{"compound": "Ti3O3N2", "space_group": "Cmc21", "system": "at 300 K", "method": "DFT-r2SCAN", "frequency below which heat is carried in 100 nm grains (50%) [cm-1]": 107, "frequency below which heat is carried in 100 nm grains (90%) [cm-1]": 322}
{"compound": "MgHgSi2P4", "space_group": "I-4, tetragonal", "system": "p-type conduction", "method": "HSE06 + SOC", "highest power factor over relaxation time (300 K) [×10¹⁰ W/(m K² s)]": 42, "highest power factor over relaxation time (600 K) [×10¹⁰ W/(m K² s)]": 71, "highest power factor over relaxation time (900 K) [×10¹⁰ W/(m K² s)]": 80}
{"compound": "ordered Mg0.25Cd0.75Se", "space_group": "P-43m, cubic", "method": "DFT-r2SCAN", "remark": "signs depend on the cell's orientation", "second-harmonic coefficient (d14) [pm/V]": 19.6}
{"compound": "La2InSbO7", "space_group": "Imma, orthorhombic", "method": "DFT-r2SCAN", "rms displacement at 298 K (La, a) [Å]": 0.075, "rms displacement at 298 K (La, b) [Å]": 0.071, "rms displacement at 298 K (La, c) [Å]": 0.074, "rms displacement at 298 K (In, a) [Å]": 0.063, "rms displacement at 298 K (In, b) [Å]": 0.061, "rms displacement at 298 K (In, c) [Å]": 0.062}
{"compound": "ordered MgTe0.5Se0.5", "space_group": "Cm, monoclinic", "system": "conduction electrons", "method": "HSE06 + SOC", "Seebeck coefficient at 600 K (doping 1e+18 per cm³) [μV/K]": -380, "Seebeck coefficient at 600 K (doping 1e+19 per cm³) [μV/K]": -193, "Seebeck coefficient at 600 K (doping 1e+20 per cm³) [μV/K]": -74}
{"compound": "SrMnIrO6", "space_group": "P312", "method": "r2SCAN+U and HSE06", "largest shear thickness coupling k2 [%]": 0.2, "largest clamped film e31f [C/m²]": 0.27, "largest harvesting figure [GPa]": 0.46}
{"compound": "KIn3Cr2O8(OH)6", "space_group": "R-3m, rhombohedral", "system": "p-type conduction", "method": "HSE06 + SOC", "highest power factor over relaxation time (300 K) [×10¹⁰ W/(m K² s)]": 8.5, "highest power factor over relaxation time (600 K) [×10¹⁰ W/(m K² s)]": 13, "highest power factor over relaxation time (900 K) [×10¹⁰ W/(m K² s)]": 16}
{"compound": "alpha-CdCrO4", "system": "at 600 K", "method": "DFT-r2SCAN", "median free path (heat carriers) [nm]": 12, "median speed (heat carriers) [km/s]": 2.3, "median lifetime (heat carriers) [ps]": 4.3}
{"compound": "Y2Hf2O7 pyrochlore", "system": "p-type conduction", "method": "r2SCAN + SOC", "highest power factor over relaxation time (300 K) [×10¹⁰ W/(m K² s)]": 22, "highest power factor over relaxation time (600 K) [×10¹⁰ W/(m K² s)]": 40, "highest power factor over relaxation time (900 K) [×10¹⁰ W/(m K² s)]": 44}
{"compound": "Rb2UF6", "space_group": "Cmcm, orthorhombic", "method": "r2SCAN+U and HSE06", "strongest infrared line [cm-1]": 362, "strongest infrared line's intensity [km/mol]": 530, "total infrared intensity [km/mol]": 2027, "highest polar longitudinal frequency [cm-1]": 501}
{"compound": "Li4NpO5", "space_group": "I4/m, tetragonal", "method": "DFT-r2SCAN", "formation energy [eV/atom]": -2.63}
{"compound": "NiMnO2F2", "space_group": "P2/c, monoclinic", "method": "r2SCAN+U", "mean on site force constant (Ni) [N/m]": 210, "mean on site force constant (Mn) [N/m]": 484, "mean on site force constant (O) [N/m]": 270, "mean on site force constant (F) [N/m]": 125}
{"compound": "NbVO4", "space_group": "C2/m, monoclinic", "method": "r2SCAN+U", "remark": "without LO-TO splitting", "highest zone-center phonon [cm-1]": 856}
{"compound": "SrScSi4N7", "space_group": "P63mc", "method": "DFT-r2SCAN", "remark": "signs depend on the cell's orientation", "second-harmonic coefficient (d33) [pm/V]": -4.18, "second-harmonic coefficient (d31) [pm/V]": 2.31}
{"compound": "YSbSe3", "space_group": "P2_1/m, monoclinic", "system": "p-type conduction", "method": "r2SCAN + SOC", "remark": "The undoped crystal's own electrons and holes change the coefficient by 10 μV/K or more up to 10¹⁸ per cm³ at 900 K, and the second set's often at heavier doping and lower temperature too. Those values hang on the gap, and on giving electrons and holes the same relaxation time. r2SCAN usually makes a gap too narrow. HSE06 gives these bands a gap of 1.27 eV", "Seebeck coefficient at 900 K (doping 1e+18 per cm³) [μV/K]": 542, "Seebeck coefficient at 900 K (doping 1e+19 per cm³) [μV/K]": 426, "Seebeck coefficient at 900 K (doping 1e+20 per cm³) [μV/K]": 236, "Seebeck coefficient at 900 K (doping 1e+21 per cm³) [μV/K]": 84}
{"compound": "Cu2Ga2Te3S", "space_group": "C2, monoclinic", "method": "DFT-r2SCAN", "powder d [pm/V]": 106, "largest d with pump and harmonic polarised alike [pm/V]": 156, "Miller ratio [pm/V]": 0.117}